Simulation summary

r²SCAN+rVV10 run on bare (110) face of molybdenum, inhibitor layer of butanethiol (bound by BuSH → C4H9S* + ½ H2), surface cell area 1.54 nm² (remark: this method missed its lab check on layers' densities and losses) finished: reaction energy per additional molecule on increasing the coverage from 0 to 0.7 nm⁻² = -3.02 eV, reaction energy per additional molecule on increasing the coverage from 0.7 to 1.3 nm⁻² = -2.99 eV, reaction energy per additional molecule on increasing the coverage from 1.3 to 2 nm⁻² = -2.92 eV, reaction energy per additional molecule on increasing the coverage from 2 to 2.6 nm⁻² = -3.06 eV, reaction energy per additional molecule on increasing the coverage from 2.6 to 3.3 nm⁻² = -2.61 eV, reaction energy per additional molecule on increasing the coverage from 3.3 to 3.9 nm⁻² = -2.76 eV
DD-r²SCAN run on β-silicon nitride, Si monovacancy, spin-polarized, total moment 2 μB at charge state 0 and 1 μB at charge state -1 finished: mass-weighted atomic displacement between the relaxed 0 and -1 charge states = 1.00 amu^½ Å, maximum atomic displacement between charge states 0 and -1 = 0.10 angstrom
rev-vdW-DF2 run on adsorbed ClF3 on the distorted bare c-TaN(100) surface, coverage 0.65 per nm², reacted: split into Cl (on Ta) and 3 × F (on Ta), 3 Cl-F bonds opened (remark: the thin slab distorts; the surface is metastable, as it has a lower form) finished: shortest bond from adsorbate F to surface Ta = 1.91 angstrom
r²SCAN ΔSCF on HSE06 geometries run on SiO2-covered 4H-SiC(11-20), Si atom (bonded to 1 F at 1.58 Å and 3 C at 1.83 to 1.87 Å; bonded to the added F; 0.7 Å into the 4H-SiC from the interface) at a Si dangling bond (backed by three C) with added F (charge +1; spin moment 1 μB; at the interface) in a stack (remark: atoms' shifts narrowly missed their lab check; one small model of the interface; the mean of any spin-split line; includes a wider rearrangement of the stack; the frozen core made Si's shifts 12% too large in test molecules) finished: ΔBE (Si 2p, same atom, with defect minus without) = 1.45 eV